DFT results

interstitial O near the interface of amorphous SiO2 on amorphous InGaZnO4, 5.7 Å into the amorphous InGaZnO4 from interface 1, bonded to 1 In + 1 O + 1 Zn at charge +2, bonded to 2 Ga + 1 In + 1 Zn at charge -2 by hybrid DFT (HSE06) (remark: one site in one model; a metastable level; includes a wider rearrangement of the stack; the defect moves or rebonds away from this site; not converged with the cell's size; its depth differs with its charge; this method missed its lab check) → -1/-2 trap level above the valence band edge of amorphous InGaZnO₄ 1.44 eV, energy from the -1/-2 transition level up to the amorphous InGaZnO₄ CBM 1.18 eV, -1/-2 trap level above the valence band edge of amorphous SiO₂ 2.62 eV, energy from the -1/-2 transition level up to the amorphous SiO₂ CBM 4.85 eV